Simulation summary

According to r2SCAN, a two-dimensional (2D) nanosheet of TiCl$_3$ (+4% uniaxial strain along a shortest lattice vector, other dimensions held) has a mean distance to the nearest neighbour of 2.416 Å, a height between the outermost atoms of 2.777 Å, a shortest distance from Ti to its first shell of neighbours of 2.410 Å and a longest distance from Ti to its first shell of neighbours of 2.459 Å.

At the BLYP level, RbHgTlCl$_6$ in P312 (remark: without LO-TO splitting) shows a top optical phonon of 209 cm-1.

At the vdW-DF2 level, ScIrTiSi2 in C2/m shows a density of states within about 0.2 eV of the Fermi level of 0.501 states/eV per atom.

At the PBEsol level, Ga$_3$BN$_2$P$_2$ in P3m1 shows a density of states within about 0.2 eV of the Fermi level of 0.059 states/eV per atom.

At the HSE06 level, Mo2Co5Rh in Amm2 (+1% biaxial strain in the (010) plane) shows a calculated band gap of 0.00 eV.

According to mBEEF, TaNb$_4$CrC$_3$ in Cm has a density of states within about 0.2 eV of the Fermi level of 0.461 states/eV per atom.

According to rev-vdW-DF2, Zr$_3$S$_2$Se$_4$ in P3m1 has a volume of 24.2 Å³/atom.

According to r2SCAN, CrFe$_5$Al$_2$ in I4/mmm (+1.2% uniaxial strain along [001]) (remark: doubtful: it relaxed to a cell whose proportions differ from the given one's by over 8%) has a calculated band gap of 0.00 eV.